Computed values

La2Si2O7 in the amorphous state, reaction Si-O + H2S → Si-SH + H-O of one molecule with one Si-O bond, at one 1.61 Å bond picked for a low transition state, with the attacked Si bonded to 4 O, and the leaving O to 1 Si and 2 La at angles of 99° and 109° to the bond, in the product by r²SCAN+rVV10 (remark: a learned potential made the glass; other bonds change too; the attacked bond doesn't fully break) -> atoms-in-molecules (AIM) charge on the Si undergoing attack 3.15 e, Bader charge on the leaving O atom -1.50 e, q_Bader(S of the molecule) -0.62 e, Bader charge on the transferred H atom 0.68 e
fluorinated silicate glass (SiOF) containing 7 at.% F (Si36F8O68 cell), reaction Si-O + HBr → Si-Br + H-O of one molecule with one Si-O bond, at one 1.62 Å bond picked for a low transition state, with the attacked Si bonded to 1 F and 3 O, and the leaving O to 2 Si at an angle of 122° to the bond, at the transition state by r²SCAN+rVV10 (remark: the glass is a bond-switching model; the attacked bond doesn't fully break) -> atoms-in-molecules (AIM) charge on the Si undergoing attack 3.21 e, Bader charge on the leaving O atom -1.56 e, q_Bader(Br of the molecule) -0.59 e, Bader charge on the transferred H atom 0.60 e
densified amorphous SiO2 network, reaction Si-O + NH3 → Si-NH2 + H-O of one molecule with one Si-O bond, at one 1.62 Å bond picked as typical, with the attacked Si bonded to 4 O, and the leaving O to 2 Si at an angle of 125° to the bond, at the transition state by r²SCAN+rVV10 (remark: the glass is a bond-switching model; a higher saddle may lie on the way) -> atoms-in-molecules (AIM) charge on the Si undergoing attack 3.22 e, Bader charge on the leaving O atom -1.48 e, q_Bader(N of the molecule) -1.57 e, Bader charge on the transferred H atom 0.57 e
amorphous hydrogenated silicon-rich nitride (SiN:H) with 13 atomic percent hydrogen (simulation cell Si52N56H16), reaction Si-N + HCl → Si-Cl + H-N of one molecule with one Si-N bond, at one 1.78 Å bond picked for a low transition state, with the attacked Si bonded to 3 N and 1 Si, and the leaving N to 3 Si at angles of 103° and 113° to the bond, at the transition state by r²SCAN+rVV10 (remark: the glass is a bond-switching model; the attacked bond doesn't fully break) -> atoms-in-molecules (AIM) charge on the Si undergoing attack 2.67 e, Bader charge on the leaving N atom -2.18 e, q_Bader(Cl of the molecule) -0.61 e, Bader charge on the transferred H atom 0.44 e
amorphous HfSiO4, reaction Si-O + HCl → Si-Cl + H-O of one molecule with one Si-O bond, at one 1.6 Å bond picked for a low product, with the attacked Si bonded to 4 O, and the leaving O to 2 Si at an angle of 130° to the bond, in the product by r²SCAN+rVV10 (remark: a learned potential made the glass; the molecule splits at another bond first; the attacked bond doesn't fully break) -> atoms-in-molecules (AIM) charge on the Si undergoing attack 3.20 e, Bader charge on the leaving O atom -1.54 e, q_Bader(Cl of the molecule) -0.76 e, Bader charge on the transferred H atom 0.67 e
amorphous SiOCN with 11% H (modelled as Si40O40N18C10H14), reaction Si-C + HCl → Si-Cl + H-C of one molecule with one Si-C bond, at one 2.03 Å bond picked for a low transition state, with the attacked Si bonded to 1 O, 1 N and 2 C, and the leaving C to 4 Si at angles of 99°, 115° and 116° to the bond, in the product by r²SCAN+rVV10 (remark: the glass is a bond-switching model) -> atoms-in-molecules (AIM) charge on the Si undergoing attack 2.98 e, Bader charge on the leaving C atom -2.19 e, q_Bader(Cl of the molecule) -0.73 e, Bader charge on the transferred H atom 0.09 e
Si4O5N2 in the amorphous state, reaction Si-N + H2 → Si-H + H-N of one molecule with one Si-N bond, at one 1.84 Å bond picked for a low transition state and for a low product, with the attacked Si bonded to 3 O and 1 N, and the leaving N to 3 Si at angles of 110° and 142° to the bond, in the product by r²SCAN+rVV10 (remark: a learned potential made the glass) -> atoms-in-molecules (AIM) charge on the Si undergoing attack 3.13 e, Bader charge on the leaving N atom -1.99 e, q_Bader(attacking H of the molecule) -0.68 e, Bader charge on the transferred H atom 0.46 e
hydrogenated amorphous silicon, with 10% H (modelled as H12Si108), reaction Si-Si + CH3OH → Si-OCH3 + H-Si of one molecule with one Si-Si bond, at one 2.43 Å bond picked for a low product, with the attacked Si bonded to 4 Si, and the leaving Si to 4 Si at angles of 62°, 91° and 119° to the bond, with the molecule beside it, before it reacts by r²SCAN+rVV10 (remark: a learned potential made the glass) -> atoms-in-molecules (AIM) charge on the Si undergoing attack -0.16 e, Bader charge on the leaving Si atom -0.07 e, q_Bader(O of the molecule) -1.24 e, Bader charge on the transferred H atom 0.56 e
amorphous SiOₓ with x = 1.5 (modelled as Si44O66), reaction Si-Si + HCl → Si-Cl + H-Si of one molecule with one Si-Si bond, at one 2.42 Å bond picked for a low product, with the attacked Si bonded to 2 O and 2 Si, and the leaving Si to 2 O and 2 Si at angles of 102°, 111° and 117° to the bond, before the molecule comes by r²SCAN+rVV10 (remark: the glass is a bond-switching model) -> atoms-in-molecules (AIM) charge on the Si undergoing attack 1.64 e, Bader charge on the leaving Si atom 1.68 e